With r2SCAN+rVV10, we obtain for Cd3ZnTe4 (space group P-43m) a specific heat at constant volume at 298 K of 0.213 J/g·K.

Calculations on AgMgP2O7 (space group C2) with DFT (r2SCAN) yield a specific heat at constant volume at 298 K of 0.593 J/g·K.

Calculations on MgZnTe<sub>2</sub> (space group No. 33) with r2SCAN+rVV10 yield a specific heat at constant volume at 298 K of 0.275 J/g·K.

With DFT (r2SCAN), we obtain for ZnSn2F6 (space group P21/c) a specific heat at constant volume at 298 K of 0.478 J/g·K.

Calculations on Zr<sub>2</sub>Br<sub>3</sub>Cl<sub>3</sub> (space group No. 189) with r2SCAN+rVV10 yield a specific heat at constant volume at 298 K of 0.356 J/g·K.

Calculations on MgWF<sub>6</sub> (space group No. 148) with r2SCAN+U yield a specific heat at constant volume at 298 K of 0.516 J/g·K.

With DFT (r2SCAN), we obtain for BiBO<sub>3</sub> (space group No. 14) a specific heat at constant volume at 298 K of 0.313 J/g·K.

With DFT (r2SCAN), we obtain for Nd<sub>2</sub>HgO<sub>4</sub> (space group No. 12) a specific heat at constant volume at 298 K of 0.265 J/g·K.

With r2SCAN+U, we obtain for NiV<sub>2</sub>O<sub>6</sub> (space group No. 2) a specific heat at constant volume at 298 K of 0.629 J/g·K.

With DFT (r2SCAN), we obtain for Sr<sub>3</sub>B<sub>2</sub>S<sub>6</sub> (space group No. 15) a specific heat at constant volume at 298 K of 0.481 J/g·K.

Calculations on CsDyCdTe<sub>3</sub> (space group No. 63) with r2SCAN+rVV10 yield a specific heat at constant volume at 298 K of 0.186 J/g·K.

Calculations on NaGdRe4O16·4H2O (space group P-4n2) with DFT (r2SCAN) yield a specific heat at constant volume at 298 K of 0.439 J/g·K.

With r2SCAN+rVV10, we obtain for CsErSiS<sub>4</sub> (space group No. 19) a specific heat at constant volume at 298 K of 0.338 J/g·K.

Calculations on HgCd<sub>4</sub>Te<sub>5</sub> (space group No. 160) with r2SCAN+rVV10 yield a specific heat at constant volume at 298 K of 0.189 J/g·K.

Calculations on InGaTeO<sub>6</sub> (space group No. 163) with DFT (r2SCAN) yield a specific heat at constant volume at 298 K of 0.399 J/g·K.

Calculations on Rb<sub>2</sub>MnF<sub>5</sub> (space group No. 123) with r2SCAN+U yield a specific heat at constant volume at 298 K of 0.548 J/g·K.

With r2SCAN+U, we obtain for ZnNiF6 (space group R-3) a specific heat at constant volume at 298 K of 0.668 J/g·K.

Calculations on (NH<sub>4</sub>)<sub>2</sub>C<sub>2</sub>O<sub>4</sub>·H<sub>2</sub>O (space group No. 18) with r2SCAN+rVV10 yield a specific heat at constant volume at 298 K of 1.37 J/g·K.

Calculations on ilmenite-type ZnSiO<sub>3</sub> (space group No. 148) with DFT (r2SCAN) yield a specific heat at constant volume at 298 K of 0.582 J/g·K.

With DFT (r2SCAN), we obtain for alpha-Cu(IO<sub>3</sub>)<sub>2</sub> a specific heat at constant volume at 298 K of 0.423 J/g·K.

Calculations on Ba<sub>2</sub>ZnSbN (space group No. 11) with r2SCAN+rVV10 yield a specific heat at constant volume at 298 K of 0.246 J/g·K.

Calculations on CrNb<sub>3</sub>(PO<sub>4</sub>)<sub>6</sub> (space group No. 146) with r2SCAN+U yield a specific heat at constant volume at 298 K of 0.601 J/g·K.

Calculations on SrCO<sub>3</sub> (space group No. 11) with DFT (r2SCAN) yield a specific heat at constant volume at 298 K of 0.553 J/g·K.

Calculations on Cs<sub>2</sub>LiY(BH<sub>4</sub>)<sub>6</sub> (space group No. 202) with DFT (r2SCAN) yield a specific heat at constant volume at 298 K of 0.805 J/g·K.